r²SCAN predicts that the (001) surface of Ti5S8 [C2/m] (ending in 2 S over 3 Ti and, on the other side, ending in 2 S over 2 Ti) has a mean E_surf of 0.72 J/m^2 and a mean direction-averaged surface stress (tensile positive) of 0.5 N/m.

r²SCAN gives the (100) face of filled skutterudite ThRu4P12 (terminated by 4 P, with 4 Ru beneath and, on the other side, ThP4-terminated, with 4 P beneath) a mean E_surf of 1.45 J/m^2 and a mean direction-averaged surface stress (tensile positive) of 0.4 N/m.

r²SCAN gives the (112) surface of BaNiSn2Ge [I4mm] (ending in Ni over BaSn2 and, on the other side, ending in Ge over BaSn2) a mean E_surf of 0.67 J/m^2 and a mean direction-averaged surface stress (tensile positive) of 0.7 N/m.

r²SCAN+rVV10 predicts that the (001) face of MgSnAsP [No. 9] (terminated by half a plane of AsP, with MgSn beneath) has a mean E_surf of 0.92 J/m^2, a filled surface-state level above Ev of 0.41 eV, a lowest empty surface level below the bottom of the conduction band of 0.38 eV and a mean direction-averaged surface stress (tensile positive) of 1.0 N/m.

r²SCAN gives the (101) face of Cd2GeSiP4 [No. 82] (terminated by half a plane of P, with Cd beneath) a mean E_surf of 0.89 J/m^2, a filled surface-state level above Ev of 0.23 eV, a lowest empty surface level below the bottom of the conduction band of 0.93 eV and a mean direction-averaged surface stress (tensile positive) of 1.5 N/m.

r²SCAN predicts that the (001) face of Sc3CuS [No. 63] (ScCu-terminated, with Sc beneath and, on the other side, Sc-terminated, with S beneath) has a mean E_surf of 1.34 J/m^2 and a mean direction-averaged surface stress (tensile positive) of 0.2 N/m.

r²SCAN gives the (11-20) face of KNaTeO3·3H2O [No. 159] (H-terminated, with O (out of O3H), H, O (out of OH) and H beneath and, on the other side, terminated by H (out of OH), with O2H (out of O3H), H and O beneath) a mean E_surf of 0.42 J/m^2, a filled surface-state level above Ev of 0.55 eV, a lowest empty surface level below the bottom of the conduction band of 0.23 eV and a mean direction-averaged surface stress (tensile positive) of 0.0 N/m.

r²SCAN gives the (100) surface of TbAgAs2 [Pnma] (ending in Tb over As and, on the other side, ending in 2 As over Tb) a mean E_surf of 1.37 J/m^2 and a mean direction-averaged surface stress (tensile positive) of -0.9 N/m.

r²SCAN predicts that the (011) face of LaZn2GaAl [No. 44] (terminated by half a plane of La, with Zn beneath and, on the other side, terminated by half a plane of La, with Al beneath) has a mean E_surf of 1.36 J/m^2 and a mean direction-averaged surface stress (tensile positive) of 0.9 N/m.

r²SCAN predicts that the (110) face of CuAl2-type iron distannide (Sn-terminated, with 2 Fe beneath and, on the other side, terminated by 2 Sn, with Sn beneath) has a mean E_surf of 0.78 J/m^2 and a mean direction-averaged surface stress (tensile positive) of 1.5 N/m.

r²SCAN gives the (02-21) surface of Cu3VSeS3 [R3m] (ending in V over 2 S and, on the other side, ending in 3 Cu over S) a mean E_surf of 0.67 J/m^2 and a mean direction-averaged surface stress (tensile positive) of 0.3 N/m.

r²SCAN gives the (110) surface of TaB [Cmcm] (ending in B over B and, on the other side, ending in Ta over Ta) a mean E_surf of 4.12 J/m^2 and a mean direction-averaged surface stress (tensile positive) of 3.1 N/m.

r²SCAN+rVV10 gives the (001) face of BaIn2Te2S2 [No. 66] (terminated by half a plane of Ba, with Te beneath) a mean E_surf of 0.45 J/m^2, a filled surface-state level above Ev of 0.25 eV and a mean direction-averaged surface stress (tensile positive) of 0.1 N/m.

r²SCAN+rVV10 predicts that the (110) face of BiIn2S4 [No. 74] (terminated by half a plane of In, with S beneath) has a mean E_surf of 0.36 J/m^2 and a mean direction-averaged surface stress (tensile positive) of 0.8 N/m.

r²SCAN predicts that the (100) face of FeNiAl2 [No. 123] (NiAl-terminated, with FeAl beneath and, on the other side, FeAl-terminated, with NiAl beneath) has a mean E_surf of 2.09 J/m^2 and a mean direction-averaged surface stress (tensile positive) of 1.9 N/m.

r²SCAN+U predicts that the (100) surface of Sr2CrNbO6 [Fm-3m] (ending in Sr2O2 over CrNbO4 and, on the other side, ending in CrNbO4 over Sr2O2) has a mean E_surf of 1.35 J/m^2, a filled surface-state level above Ev of 0.36 eV and a mean direction-averaged surface stress (tensile positive) of 2.0 N/m.

r²SCAN gives the (001) surface of YNi6Si6 [P-4b2] (ending in Y over 2 Si and, on the other side, ending in 2 Si over 2 Ni) a mean E_surf of 1.64 J/m^2 and a mean direction-averaged surface stress (tensile positive) of 2.8 N/m.

r²SCAN predicts that the (110) face of TmAl2 [No. 227] (TmAl-terminated, with Al beneath and, on the other side, Al-terminated, with TmAl beneath) has a mean E_surf of 1.56 J/m^2 and a mean direction-averaged surface stress (tensile positive) of 0.9 N/m.

r²SCAN gives the (101) face of Sc4HfAg3 [No. 123] (Ag-terminated, with Sc and Ag beneath and, on the other side, Sc-terminated, with Ag beneath) a mean E_surf of 1.48 J/m^2 and a mean direction-averaged surface stress (tensile positive) of 1.4 N/m.

r²SCAN gives the (0001) face of Hf6CoGa2 [No. 189] (Hf3Ga2-terminated, with Hf3Co beneath and, on the other side, Hf3Co-terminated, with Hf3Ga2 beneath) a mean E_surf of 2.01 J/m^2 and a mean direction-averaged surface stress (tensile positive) of 2.2 N/m.

r²SCAN gives the (0001) face of Pd6Te [No. 166] (Te-terminated, with Pd beneath and, on the other side, Pd-terminated, with Pd, Pd, Pd and Pd beneath) a mean E_surf of 1.08 J/m^2 and a mean direction-averaged surface stress (tensile positive) of 1.6 N/m.

r²SCAN predicts that the (101) face of SrNi2Sn2 [No. 129] (terminated by 2 Sr, with NiSn beneath and, on the other side, NiSn-terminated, with NiSn and NiSn beneath) has a mean E_surf of 1.06 J/m^2 and a mean direction-averaged surface stress (tensile positive) of 0.9 N/m.

r²SCAN+rVV10 predicts that the (100) face of GeAsTe3 [No. 11] (Te-terminated, with As beneath and, on the other side, Ge-terminated, with Te beneath) has a mean E_surf of 0.32 J/m^2 and a mean direction-averaged surface stress (tensile positive) of 0.7 N/m.

r²SCAN+rVV10 predicts that the (110) surface of Cd2GeSiAs4 [I-4] (ending in As over CdSi and, on the other side, ending in As over CdGe) has a mean E_surf of 0.74 J/m^2 and a mean direction-averaged surface stress (tensile positive) of 0.9 N/m.

r²SCAN gives the (10-11) face of CrNb4S8 [No. 194] (terminated by half a plane of S, with Cr, 2 S, 2 S and 4 Nb beneath and, on the other side, terminated by half a plane of S, with 2 S and 4 Nb beneath) a mean E_surf of 1.01 J/m^2 and a mean direction-averaged surface stress (tensile positive) of 0.9 N/m.

r²SCAN gives the (0001) face of Mn3Nb(PO4)6 [No. 146] (Mn-terminated, with 3 O, 3 O, 3 P, 3 O and MnO3 beneath and, on the other side, Mn-terminated, with 3 O, 3 O, 3 P, 3 O and Nb beneath) a mean E_surf of 1.30 J/m^2 and a mean direction-averaged surface stress (tensile positive) of -1.0 N/m.

r²SCAN gives the (001) face of LaCuZn2 [No. 63] (terminated by half a plane of Zn, with Zn beneath and, on the other side, terminated by half a plane of Zn, with LaCu beneath) a mean E_surf of 1.16 J/m^2 and a mean direction-averaged surface stress (tensile positive) of 0.4 N/m.

r²SCAN predicts that the (10-14) face of CdGa4P4S [No. 160] (terminated by half a plane of Ga, with S beneath and, on the other side, terminated by half a plane of Ga, with GaP beneath) has a mean E_surf of 1.03 J/m^2 and a mean direction-averaged surface stress (tensile positive) of 0.9 N/m.

r²SCAN predicts that the (001) face of Zn2SnGeP4 [No. 82] (terminated by half a plane of P, with ZnGe beneath and, on the other side, terminated by half a plane of P, with ZnSn beneath) has a mean E_surf of 0.92 J/m^2, a lowest empty surface level below the bottom of the conduction band of 0.57 eV and a mean direction-averaged surface stress (tensile positive) of 1.1 N/m.

r²SCAN predicts that the (221) face of TiTa3N4 [No. 221] (Ta2N2-terminated, with TiTaN2 beneath and, on the other side, TiTaN2-terminated, with Ta2N2 beneath) has a mean E_surf of 2.18 J/m^2 and a mean direction-averaged surface stress (tensile positive) of 1.0 N/m.

r²SCAN predicts that the (001) face of double perovskite NaNd2IrO6 (terminated by 0.5 O (out of 2 O), with NdO, NdO, 2 O, NaIr, 2 O, NdO, NdO, 2 O and NaIr beneath and, on the other side, terminated by 1.5 O (out of 2 O), with NaIr beneath) has a mean E_surf of 1.49 J/m^2 and a mean direction-averaged surface stress (tensile positive) of 0.3 N/m.

r²SCAN predicts that the (10-11) surface of RhBO3 [R-3c] (ending in half a plane of BO over O) has a mean E_surf of 2.20 J/m^2, a filled surface-state level above Ev of 0.78 eV, a lowest empty surface level below the bottom of the conduction band of 0.70 eV and a mean direction-averaged surface stress (tensile positive) of -1.3 N/m.